DFT results

| formula | symmetry | theory | remark | energy of mixing from Cs4H3Br and Cs4F3Br in the Pmmm structure [meV/atom] |
|---|---|---|---|---|
| Cs$_{4}$H$_{2}$FBr | Pmmm | HSE06 | doubtful: the cell and its end members may not have kept one structure | -8.716 |